DFT results

compound; symmetry; theory; energy above competing phases [meV/atom]; states at Fermi level [per eV per atom]
Fe4BeP; I422, no. 97; DFT (r2SCAN); -6; 0.42